AlN(0001), with OH on three in four of the top Al atoms and H2O on the rest, after adsorbing 4.0 HF per nm² (1.00 nm² cell) was studied in r2SCAN+rVV10 (remark: a rebuilt layer, which a real surface needn't reach; from a provisional projection; the polar slab has an unscreened field; the starting surface has a lower form), where its back-bond strength as mean ICOHP before modification, N–Al bonds that stay intact at surface N bonding to 1 added H equals -5.71 eV and its average N-Al back-bond ICOHP after surface modification (unbroken bonds, surface N with 1 added H) equals -5.58 eV.

the reaction Ru(Me-amd)2(CO)2(g) + 10/3 O3(g) → Ru(s) + 6 CO2(g) + 4 HCN(g) + 7 H2(g) (Me-amd: N,N'-dimethylacetamidinate) was studied in optB88-vdW//rev-vdW-DF2 (remark: this method missed its lab check, putting depositions too far uphill), where its electronic reaction energy ΔE_r equals -17.46 eV, its reaction Gibbs energy at 200 °C with all gaseous species at partial pressures of 1 bar equals -26.94 eV, its reaction Gibbs energy at 300 °C with all gaseous species at partial pressures of 1 bar equals -28.59 eV and its reaction Gibbs energy at 400 °C with all gaseous species at partial pressures of 1 bar equals -30.25 eV.

Within rev-vdW-DF2, the band of the symmetric Hf-Cl stretch of Cl bonded to Hf (one mode per cell) at the reacting site after the step O-H* + HfCl4 → O-HfCl3* + HCl on Si0.5Ge0.5(100) bearing OH at the Si end and H at the Ge end of each dimer, zigzagging along the dimer row (simulation cell of 1.2 nm²) (remark: one random arrangement of the alloy; the product may have lower forms) is found to have an ω_harm of 356 cm⁻¹.

Within DFT (r2SCAN), ZrN (Fm-3m) (in tension along [110], other stresses relaxed) is found to have a smallest Christoffel matrix eigenvalue ρv² over all directions at 15% tensile strain of 56.2 GPa and a smallest Christoffel matrix eigenvalue ρv² over all directions at 20% tensile strain of 18.9 GPa.

(Be, Sn) co-doped layered hexagonal GaN with 25% Be and 25% Sn on the cation sites, layers held flat (unstressed, disorder represented by a single Ga24Be12Sn12N48 quasirandom cell) was studied in DFT (PBEsol) (remark: the same calculation in HSE06 missed its lab check), where its theoretical bandgap energy (counting any defect levels) equals 0.21 eV.

Within r2SCAN+rVV10, the band of the O-H stretch of hydrogen-bonded OH bonded to Hf and Si (one mode per cell) at the reacting site before the step O-HfI3* + H2O → O-HfI2(OH)* + HI (earlier: HfI4 binds at O-H and loses I as HI) on α-cristobalite SiO2(101) with 4.9 single silanols per nm² (1.6 nm² cell) (remark: such values missed their lab check in r2SCAN+rVV10) is found to have an ω_harm of 3491 cm⁻¹ and a harmonic wavenumber after deuteration (H → D) of 2543 cm⁻¹.

Within ωB97M-V/SMD//B3LYP-D4, aqueous H2O2 oxidation of the Si-C bond in a Si(OH)2F-CH3 cluster representing low-k SiCOH (3 more waters included explicitly, 1 mol dm⁻³ etchant, oxidation proceeds stepwise) (remark: this method missed its lab check; probably too high, as this functional overestimates saddles with a long O-O bond) is found to have a Gibbs energy of the second transition state relative to the separated reactants (C-O forms, Si-C breaks and O-O breaks, 25 °C) of 158.8 kJ/mol.

Within hybrid DFT (HSE06), an oxygen vacancy close to the interface between amorphous SiO2 and (-201) β-Ga2O3 (1.2 Å into the β-Ga2O3 from interface 2, at a site bonded to 3 Ga + 1 Si) (remark: one site in one model; not converged with the cell's size; this method missed its lab check; includes rebonding) is found to have a configuration coordinate displacement ΔQ for the +2/0 transition of 13.0 amu^½ Å.